Relaxed structures from a DFT study of Ru substituting for Al at the coincidence interface of Al-terminated θ-CuAl2(001) with Ta-terminated WC-type TaN(0001)

They can include metastable forms and reference structures, such as a clean host or a free molecule. Learned potentials proposed many of the starting structures, and made any amorphous part.

A slab (Al62Cu31N45Ta60), relaxed in r2SCAN with the first 48 atoms held:
198
Lattice="6.0007 6.0007 0 -12.0015 6.0007 0 0 0 35.52" pbc="T T F"
N 1.68 2.054 13.746
N -9.531 5.256 13.701
N -1.928 5.659 13.749
N 5.671 6.046 13.747
N -4.745 6.469 13.737
N -7.523 7.259 13.728
N -5.535 9.249 13.729
N -1.137 2.862 13.8
N -3.934 3.651 13.75
N 3.668 4.057 13.757
N -6.737 4.447 13.77
N 0.883 4.844 13.791
N 2.879 6.842 13.792
N 0.071 7.654 13.776
N -2.721 8.462 13.771
Ta -2.366 4.076 15.233
Ta -5.137 4.861 15.187
Ta -7.973 5.676 15.172
Ta -0.339 6.023 15.22
Ta -10.721 6.429 15.155
Ta -3.154 6.846 15.186
Ta 1.687 8.048 15.224
Ta -8.712 8.436 15.191
Ta -3.969 9.682 15.174
Ta -6.727 10.421 15.196
Ta -1.525 1.22 15.271
Ta 0.488 3.234 15.269
Ta 2.478 5.23 15.32
Ta -5.948 7.657 15.251
Ta -1.124 8.832 15.311
Cu -6.841 4.748 17.242
Cu -3.059 8.53 17.239
Cu -9.945 7.494 17.337
Cu -5.804 11.642 17.342
Cu -2.603 2.602 17.419
Cu -0.912 4.29 17.423
Al -4.739 3.614 17.632
Al -9.335 5.018 17.601
Al -1.927 6.425 17.613
Al -4.758 6.456 17.589
Al 0.818 6.852 17.598
Al -8.035 9.699 17.561
Al -7.471 7.071 17.698
Al -5.394 9.16 17.7
Al -0.283 1.967 17.804
Al 1.44 4.119 17.8
Al 3.557 6.237 17.795
Al -1.16 8.836 18.72
Ta -1.534 1.257 6.513
Ta 0.467 3.257 6.513
Ta -2.331 4.054 6.514
Ta -5.13 4.853 6.507
Ta 2.467 5.257 6.514
Ta -7.932 5.655 6.5
Ta -0.33 6.055 6.515
Ta -10.735 6.457 6.503
Ta -3.13 6.854 6.507
Ta -5.932 7.655 6.5
Ta 1.669 8.055 6.515
Ta -8.734 8.458 6.504
Ta -1.129 8.854 6.508
Ta -3.931 9.655 6.5
Ta -6.734 10.458 6.504
N 1.665 2.059 7.98
N -1.133 2.856 7.989
N -3.932 3.654 7.987
N 3.665 4.058 7.981
N -6.732 4.454 7.979
N 0.868 4.856 7.99
N -9.534 5.257 7.973
N -1.931 5.655 7.987
N 5.665 6.058 7.98
N -4.732 6.455 7.978
N 2.867 6.856 7.99
N -7.534 7.257 7.973
N 0.069 7.655 7.988
N -2.731 8.455 7.979
N -5.534 9.257 7.974
Ta -1.528 1.251 9.416
Ta 0.472 3.252 9.416
Ta -2.326 4.049 9.414
Ta -5.126 4.849 9.405
Ta 2.473 5.251 9.417
Ta -7.927 5.65 9.396
Ta -0.326 6.05 9.416
Ta -10.729 6.452 9.399
Ta -3.125 6.85 9.405
Ta -5.927 7.65 9.397
Ta 1.674 8.05 9.416
Ta -8.729 8.452 9.401
Ta -1.125 8.849 9.409
Ta -3.926 9.65 9.396
Ta -6.729 10.452 9.401
N -9.531 5.253 10.846
N 1.668 2.058 10.859
N -1.13 2.853 10.879
N -3.93 3.651 10.87
N 3.667 4.057 10.863
N -6.73 4.449 10.861
N 0.871 4.853 10.88
N -1.928 5.653 10.87
N 5.666 6.056 10.86
N -4.731 6.454 10.858
N 2.87 6.853 10.88
N -7.53 7.255 10.851
N 0.07 7.653 10.875
N -2.726 8.453 10.862
N -5.532 9.254 10.851
Ta -1.529 1.252 12.337
Ta 0.471 3.251 12.337
Ta -2.327 4.05 12.325
Ta -5.129 4.849 12.311
Ta 2.473 5.251 12.34
Ta -7.926 5.649 12.295
Ta -0.324 6.051 12.329
Ta -10.731 6.453 12.293
Ta -3.126 6.852 12.311
Ta -5.928 7.651 12.303
Ta 1.673 8.048 12.329
Ta -8.728 8.453 12.305
Ta -1.126 8.85 12.333
Ta -3.925 9.65 12.296
Ta -6.73 10.452 12.305
Cu -9.179 8.415 19.329
Cu -6.732 10.858 19.325
Cu -3.755 1.961 19.352
Cu -6.289 5.259 19.43
Cu -0.316 5.434 19.377
Cu -3.556 7.981 19.438
Al -2.276 3.936 19.87
Al -10.622 6.306 19.87
Al -1.494 1.147 20.405
Al 0.528 3.18 20.42
Al -7.432 7.199 20.633
Al -5.481 9.145 20.631
Al -2.679 10.324 20.587
Al -5.49 3.134 20.709
Al 3.404 4.28 20.73
Al -4.227 5.924 20.673
Al 1.561 6.109 20.737
Al -1.447 7.2 20.744
Cu -3.443 2.187 21.749
Cu -9.535 8.114 21.677
Cu -6.434 11.218 21.683
Cu -0.515 5.138 21.78
Cu -6.509 5.169 21.774
Cu -3.501 8.178 21.806
Al 0.421 1.256 22.836
Al -4.386 4.22 22.887
Al -8.626 6.1 22.874
Al -2.538 6.127 22.938
Al 3.485 6.155 22.942
Al -5.588 7.27 22.887
Al -1.451 9.096 22.94
Al -7.501 9.181 22.931
Al -1.466 3.158 22.978
Al 1.511 4.187 22.954
Al 0.498 7.19 22.96
Al -4.524 10.172 23.041
Cu -6.425 5.144 24.14
Cu -9.52 8.203 24.131
Cu -3.551 2.169 24.224
Cu -6.547 11.217 24.156
Cu -0.462 5.244 24.275
Cu -3.525 8.153 24.286
Cu -5.875 8.95 24.895
Al -8.592 4.314 25.059
Al -10.556 6.207 25.16
Al -7.683 7.033 25.226
Al -1.423 1.212 25.315
Al 0.553 3.065 25.389
Al 1.896 5.84 25.356
Cu -2.028 3.751 25.495
Al -4.541 4.124 25.544
Al 3.795 3.909 25.624
Al -2.475 6.345 25.572
Al -5.078 6.712 25.633
Al -0.021 7.735 25.574
Cu -6.752 5.046 26.543
Cu -3.468 2.118 26.78
Al -0.475 5.19 26.83
Cu -9.293 7.969 26.842
Cu -6.07 10.748 26.801
Al -3.85 8.87 26.923
Cu -9.446 5.402 27.194
Al -6.394 8.28 27.283
Al 0.587 0.972 27.655
Al 1.669 4.035 27.69
Al 3.807 5.994 27.667
Al -1.23 2.768 27.788
Al -3.049 4.831 27.834
Al -5.501 3.252 27.916
Al -1.602 7.433 27.918
Al 1.128 6.681 28.174
Al -5.465 5.923 28.492
Al -7.9 4.086 28.619
Al -8.037 6.767 28.797
Al -8.048 9.505 28.827
